{"compound": "MoSi2 (moly disilicide)", "space_group": "I4/mmm, #139", "system": "free-standing (001) slab, 3.13 nm thick,, 24 atomic layers, both faces Si-terminated and cut 1.29 Å above the next Mo layer, 300 K, current along [010]", "method": "PBEsol on rescaled r2SCAN geometries", "remark": "not checked against measurements", "ballistic conductance per unit width for a Fermi level shift of -0.2 eV [G₀/nm]": 8.17, "ballistic conductance per unit width for a Fermi level shift of -0.1 eV [G₀/nm]": 6.58, "ballistic conductance per unit width for a Fermi level shift of +0.1 eV [G₀/nm]": 8.12, "ballistic conductance per unit width for a Fermi level shift of +0.2 eV [G₀/nm]": 8.98}
{"compound": "3-atom palladium cluster on the (110) surface of tungsten", "system": "lowest form found, unreacted with the surface", "method": "PBEsol", "remark": "the same calculation in r2SCAN+rVV10 missed its lab check", "Eb/n relative to isolated adatoms (positive = attractive) [eV]": 0.10, "ΔE for detaching one adatom to infinite separation on the surface [eV]": 0.19, "energy per metal atom referenced to the bulk phase of the metal [eV]": -0.68, "cluster binding energy per atom with respect to atoms in vacuum (> 0 if bound) [eV]": 5.13}
{"compound": "P on Si's site with added H near the interface of HfO2/SiO2 on Si0.75Ge0.25(001) strained to Si", "system": "3.1 Å into the Si0.75Ge0.25 from interface 1, the upper (001) face of Si0.75Ge0.25 against SiO2", "method": "HISS", "remark": "one site in one model; shallow levels aren't counted; the passivant doesn't stay bonded at the defect", "stable charge state at the VBM of Si0.75Ge0.25 [e]": 2, "favored charge state under n-type-limit conditions, EF = EC of Si0.75Ge0.25 [e]": 0.00}
{"compound": "amorphous oxide of In and Zn in the atomic ratio 2:1", "system": "In atom (bonded to 5 O; 3.99 Å from the defect) at interstitial H (charge -1; as a hydroxyl; nearest metals Zn at 2.2 Å, In at 2.6 Å, Zn at 2.9 Å, In at 3.1 Å and In at 3.1 Å)", "method": "r2SCAN", "remark": "such values missed their lab check, which had only other elements; a learned potential made the glass; the structure isn't a minimum in HSE06; it may ionize in a larger cell; metals trap two of the electrons, and in HSE06 such forms are almost never as stable as charge +1; includes a lasting rearrangement of the glass", "¹¹⁵In quadrupole coupling C_Q (eQV_zz/h) [MHz]": 186, "electric field gradient asymmetry parameter": 0.48}
{"compound": "pristine β-Si3N4(0001)", "system": "C atom (bonded to H and 2 C, and to N of the surface) of intact adsorbed RuCp2, coverage 0.67 per nm²", "method": "HSE06 ΔSCF on r2SCAN+rVV10 geometries", "remark": "its lab check passed, but had no case like this; the surface is metastable, as it has a lower form; partly dissociated, with a bond stretched by over 18%", "C 1s BE (vs. E_vac of the adsorbate-free surface, one-point calibration to experiment) [eV]": 291.58}
{"compound": "wurtzite zinc monoxide", "system": "substitutional copper impurity at the zinc site (CuZn), charge +1, spin 1, about C1 symmetry, nucleus: Cu with 4 O at 1.88 to 1.91 Å, part of the defect and with the most spin", "method": "PBEsol on HSE06 geometries", "remark": "not checked against measurements; the sign means little, as η is near 1", "⁶³Cu quadrupole coupling constant CQ [MHz]": -50.8}
{"compound": "InAs (indium monoarsenide)", "space_group": "P63mc, #186", "system": "I3 stacking fault, also called T2, on the (0001) plane", "method": "LDA on r2SCAN geometries", "remark": "not checked against measurements", "planar fault energy [mJ/m²]": -36.3}
{"compound": "amorphous In-Ga-Zn oxide (In:Ga:Zn = 2:2:1)", "system": "Zn atom (bonded to 4 O at 1.99 to 2.05 Å), defect-free, quenched sample 7", "method": "HSE06 on r2SCAN geometries", "remark": "such values missed their lab check; a learned potential made the glass", "⁶⁷Zn quadrupolar coupling constant C_Q [MHz]": 13.1}
{"compound": "hydroxylated monoclinic ZrO2(-111) with 4.5 bridging OH nm⁻²", "system": "reaction [C2H5O]* + HfCl4 → Cl* + [C2H5O]HfCl3* at a full inhibitor layer of ethanol (bound by EtOH + OH* → C2H5O* + H2O; 4.5 per nm²), 1.33 nm² cell", "method": "optB88-vdW//r2SCAN+rVV10", "remark": "not checked against measurements; other bonds change too; the separated products may be too high", "overall reaction energy, separated reactants to separated products [eV]": -0.19}
{"compound": "2-atom iridium cluster on the (111) surface of platinum", "system": "lowest heaped or upright form", "method": "r2SCAN+rVV10", "shortest Ir-Ir distance in the cluster [angstrom]": 2.23, "shortest bond length to surface Pt [angstrom]": 2.45, "Q_Bader of the cluster [e]": 0.17, "cluster net spin magnetic moment from Hirshfeld analysis [μB]": 2.1, "cluster/support interaction energy with the isolated cluster kept at its adsorbed geometry (positive for attraction) [eV]": 4.83}
{"compound": "a 4-atom Ti cluster on α-cristobalite SiO2(101) with 4.9 single silanols per nm²", "system": "unreacted with the surface", "method": "r2SCAN+rVV10", "remark": "this method missed its lab check; may include a change of the surface itself; rests on an intact structure that is metastable against reacting with the surface; the flat form isn't level", "energy of the heaped or upright form less the flat-lying form [eV]": -0.40}
{"compound": "gas-phase dissociation WEtF5 → WF5 + C2H5", "method": "ωB97M-V//ωB97X-D3(BJ)", "remark": "not checked against measurements", "bond cleavage energy at 0 K [eV]": 1.85}
{"compound": "4H-carborundum", "system": "nitrogen–phosphorus complex (NC–PC), 4H polytype, charge +1, spin 1/2, on the hexagonal site of C and the hexagonal site of C, about C1 symmetry, nucleus: P with 4 Si at 2.15 to 2.20 Å, part of the defect, 2.2 Å from the atom with the most spin", "method": "PBEsol on HSE06 geometries", "remark": "sensitive to the k-mesh", "Voronoi atomic spin population ρ [electrons]": 0.017}
{"compound": "Rh3P2", "space_group": "P-4m2", "system": "r2SCAN structure", "method": "r2SCAN+SOC + Boltzmann transport with a constant mean free path", "remark": "not checked against measurements; the lattice has imaginary phonons at 295 K in one or more functionals", "orbital contribution to the transverse MR ratio (3-axis avg., B·λ = 100 T·nm) [%]": 0.58, "orbital contribution to the transverse MR ratio (3-axis avg., B·λ = 1000 T·nm) [%]": 23, "ordinary (orbital) longitudinal magnetoresistance averaged over three axes at a field–mean-free-path product of 100 T nm [%]": 0.26, "ordinary (orbital) longitudinal magnetoresistance averaged over three axes at a field–mean-free-path product of 1000 T nm [%]": 9.9}
{"compound": "amorphous oxide of Ga and Zn in the atomic ratio 1:1", "system": "Zn atom (neighbours O at 1.99, 2.05, 2.06 and 2.21 Å; H at 1.72 Å; nearest metal Zn at 2.91 Å; 1.72 Å from the defect) at interstitial H (charge -1; as H on metal; nearest metals Zn at 1.7 Å, Zn at 1.8 Å, Ga at 2.5 Å, Zn at 3.1 Å and Ga at 3.3 Å)", "method": "HSE06 ΔSCF on r2SCAN geometries", "remark": "not checked against measurements; a learned potential made the glass; usually not the lowest form at this charge; without the cell's charged background, about 0.2 eV higher per unit of positive charge", "Zn 2p core-level binding energy shift relative to the Zn average in the defect-free film [eV]": -0.58}
{"compound": "the reaction IrF2* + H* → IrF* + HF* on Ir(211)", "method": "rev-vdW-DF2", "remark": "this method missed its lab check", "activation barrier from reactants adsorbed at infinite separation [eV]": 0.66}